Task: estimate the DFT (PBEsol) result for In2B2PSb3 (#156).
Answer: atomic volume 23.3 A^3/atom

Task: estimate the PET-MAD-S 1.6 (machine-learned potential) result for TiO2-II (+1.5% (010) biaxial strain).
Answer: energy difference ΔE with respect to the unstrained lattice 5.273 meV/atom and mean biaxial stress (tension positive) 5.553 GPa

Task: estimate the MACE-MPA-0 (machine-learned potential) result for ZrMoN2 (#164) (remark: without LO-TO splitting).
Answer: highest Γ-point phonon frequency 478 cm^-1

Q: What does EAM (force field) give for FeAg (#123) (same cell size and shape as FePt)?
A: The C44 is 104.9 GPa.

Task: estimate the WC result for Zn3VN3 (P63/mmc).
Answer: atomic volume 11.8 A^3/atom

Q: What does WC give for Au5As (#155)?
A: The DOS at the Fermi level is 0.309 states/eV per atom.

Task: estimate the PBE+U result for LiHgFeF6 (#163).
Answer: largest local spin magnetic moment μ_spin 4.420 μ_B

Q: What does AM05 give for Li4HfCO6 (#5) (at a pressure of 16 GPa)?
A: The atomic volume is 9.0 A^3/atom.